Calculated properties

When an O atom (bonded to 1 In, 1 Ga and 1 Zn; 3.94 Å from the defect) at interstitial H (charge -1; as a hydroxyl; nearest metals Zn at 2.6 Å, Zn at 2.7 Å, In at 2.7 Å, In at 2.9 Å and Zn at 3.4 Å) in am-InGaZnO4 is calculated with r²SCAN (remark: not checked against measurements; a learned potential made the glass; it may ionize in a larger cell; metals trap two of the electrons, and in HSE06 such forms are almost never as stable as charge +1; without the cell's charged background, about 0.2 eV higher per unit of positive charge; with the core hole its sign may differ), the initial-state contribution to the O 1s binding energy shift from the average over O atoms in the defect-free film is -0.82 eV and the initial-state O 1s core-level shift (CLS) from the same atom's binding energy in the pristine structure is -0.08 eV.
When an O atom (bonded to 3 In; 3.52 Å from the defect) at an O vacancy holding one H (charge +1; as H on metal; the missing O was bonded to 3 In; nearest metals In at 2.1 Å, In at 2.2 Å, In at 2.3 Å, In at 3.5 Å and In at 3.8 Å) in amorphous In-Ga-Zn oxide (In:Ga:Zn = 10:1:1) is calculated with r²SCAN (remark: not checked against measurements; a learned potential made the glass; without the cell's charged background, about 0.2 eV higher per unit of positive charge; with the core hole its sign may differ), the initial-state contribution to the O 1s binding energy shift from the average over O atoms in the defect-free film is -0.10 eV and the initial-state O 1s core-level shift (CLS) from the same atom's binding energy in the pristine structure is 0.16 eV.
We ran r²SCAN on an O atom (neighbours Ga at 1.84 Å (which has 4 O), In at 2.18 Å (6 O), In at 2.20 Å (6 O), Zn at 2.21 Å (4 O)) in amorphous In-Ga-Zn-O (In:Ga:Zn = 5:1:3) (defect-free, quenched sample 1) (remark: not checked against measurements; a learned potential made the glass) and found that its initial-state contribution to the O 1s binding energy shift from the average over O atoms in the defect-free film is 0.45 eV.
When an O atom (bonded to 1 In, 1 Ga and 1 Zn; 2.87 Å from the defect) at an O vacancy holding one H (charge -1; as H on metal; the missing O was bonded to 2 In, 1 Ga and 1 Zn; nearest metals In at 2.0 Å, In at 2.2 Å, Ga at 2.2 Å, Zn at 2.3 Å and Ga at 3.5 Å) in amorphous In-Ga-Zn-O (In:Ga:Zn = 1:3:2) is calculated with r²SCAN (remark: not checked against measurements; a learned potential made the glass; metals trap two of the electrons, and in HSE06 such forms are almost never as stable as charge +1; without the cell's charged background, about 0.2 eV higher per unit of positive charge; with the core hole its sign may differ), the initial-state contribution to the O 1s binding energy shift from the average over O atoms in the defect-free film is -0.49 eV and the initial-state O 1s core-level shift (CLS) from the same atom's binding energy in the pristine structure is -0.24 eV.
We ran r²SCAN on an O atom (bonded to 3 In; 3.20 Å from the defect) at interstitial H (charge +1; as a hydroxyl; nearest metals Zn at 2.4 Å, In at 2.5 Å, Ga at 2.5 Å, Ga at 2.5 Å and Zn at 2.6 Å) in amorphous In-Ga-Zn-O (In:Ga:Zn = 2:1:2) (remark: not checked against measurements; a learned potential made the glass; without the cell's charged background, about 0.2 eV higher per unit of positive charge; with the core hole its sign may differ) and found that its initial-state contribution to the O 1s binding energy shift from the average over O atoms in the defect-free film is -0.55 eV and its initial-state O 1s core-level shift (CLS) from the same atom's binding energy in the pristine structure is 0.01 eV.
When an O atom (bonded to 2 In and 1 Ga; 3.60 Å from the defect) at interstitial H (charge +1; as a hydroxyl; nearest metals Ga at 2.4 Å, In at 2.6 Å, In at 2.6 Å, Zn at 2.7 Å and In at 2.8 Å) in amorphous In-Ga-Zn-O (In:Ga:Zn = 3:1:2) is calculated with r²SCAN (remark: not checked against measurements; a learned potential made the glass; without the cell's charged background, about 0.2 eV higher per unit of positive charge; with the core hole its sign may differ), the initial-state contribution to the O 1s binding energy shift from the average over O atoms in the defect-free film is 0.32 eV and the initial-state O 1s core-level shift (CLS) from the same atom's binding energy in the pristine structure is 0.04 eV.
When an O atom (bonded to 1 In and 2 Ga; 3.11 Å from the defect) at an O vacancy holding two H (charge +2; as one H on metal and a hydroxyl; the missing O was bonded to 1 In and 2 Ga; nearest metals Ga at 1.8 Å, In at 2.1 Å, Ga at 2.2 Å, In at 3.3 Å and Ga at 3.6 Å) in amorphous oxide of In and Ga in the atomic ratio 1:2 is calculated with r²SCAN (remark: not checked against measurements; a learned potential made the glass; the structure isn't a minimum in HSE06; without the cell's charged background, about 0.2 eV higher per unit of positive charge; with the core hole its sign may differ), the initial-state contribution to the O 1s binding energy shift from the average over O atoms in the defect-free film is 0.19 eV and the initial-state O 1s core-level shift (CLS) from the same atom's binding energy in the pristine structure is -0.01 eV.
When an O atom (bonded to 2 In and 1 Ga; 2.99 Å from the defect) at interstitial H (charge -1; as H on metal; nearest metals Ga at 1.8 Å, In at 1.9 Å, Ga at 2.8 Å, In at 3.1 Å and In at 3.3 Å) in amorphous In-Ga-Zn-O (In:Ga:Zn = 2:2:1) is calculated with r²SCAN (remark: not checked against measurements; a learned potential made the glass; usually not the lowest form at this charge; without the cell's charged background, about 0.2 eV higher per unit of positive charge; with the core hole its sign may differ), the initial-state contribution to the O 1s binding energy shift from the average over O atoms in the defect-free film is -0.67 eV and the initial-state O 1s core-level shift (CLS) from the same atom's binding energy in the pristine structure is -0.26 eV.
When an O atom (bonded to 3 In and 1 Zn; 3.69 Å from the defect) at interstitial H (charge +1; as a hydroxyl; nearest metals Zn at 2.3 Å, Zn at 2.4 Å, Zn at 2.4 Å, Zn at 2.6 Å and Zn at 2.6 Å) in amorphous oxide of In and Zn in the atomic ratio 1:3 is calculated with r²SCAN (remark: not checked against measurements; a learned potential made the glass; without the cell's charged background, about 0.2 eV higher per unit of positive charge; with the core hole its sign may differ), the initial-state contribution to the O 1s binding energy shift from the average over O atoms in the defect-free film is 0.09 eV and the initial-state O 1s core-level shift (CLS) from the same atom's binding energy in the pristine structure is 0.12 eV.
When an O atom (bonded to 4 In; 2.94 Å from the defect) at an O vacancy (charge 0; the missing O was bonded to 2 In and 2 Zn; nearest metals In at 1.3 Å, In at 1.8 Å, Zn at 2.3 Å, Zn at 2.7 Å and Ga at 3.5 Å) in amorphous In-Ga-Zn-O (In:Ga:Zn = 2:1:1) is calculated with r²SCAN (remark: not checked against measurements; a learned potential made the glass; includes a lasting rearrangement of the glass; with the core hole its sign may differ), the initial-state contribution to the O 1s binding energy shift from the average over O atoms in the defect-free film is 0.06 eV and the initial-state O 1s core-level shift (CLS) from the same atom's binding energy in the pristine structure is -0.01 eV.
When an O atom (bonded to 3 In and 1 Zn; 3.46 Å from the defect) at interstitial H (charge -1; as H on metal; nearest metals Zn at 1.6 Å, Zn at 1.8 Å, In at 2.9 Å, Zn at 3.0 Å and In at 3.3 Å) in amorphous In-Ga-Zn-O (In:Ga:Zn = 1:1:4) is calculated with r²SCAN (remark: not checked against measurements; a learned potential made the glass; usually not the lowest form at this charge; without the cell's charged background, about 0.2 eV higher per unit of positive charge; with the core hole its sign may differ), the initial-state contribution to the O 1s binding energy shift from the average over O atoms in the defect-free film is 0.06 eV and the initial-state O 1s core-level shift (CLS) from the same atom's binding energy in the pristine structure is 0.04 eV.
When an O atom (bonded to 3 In; 2.97 Å from the defect) at an O vacancy (charge +2; the missing O was bonded to 4 In; nearest metals In at 2.3 Å, In at 2.5 Å, In at 2.5 Å, In at 2.6 Å and In at 3.1 Å) in am-In2O3 is calculated with r²SCAN (remark: not checked against measurements; a learned potential made the glass; without the cell's charged background, about 0.2 eV higher per unit of positive charge; with the core hole its sign may differ), the initial-state contribution to the O 1s binding energy shift from the average over O atoms in the defect-free film is -0.32 eV and the initial-state O 1s core-level shift (CLS) from the same atom's binding energy in the pristine structure is 0.38 eV.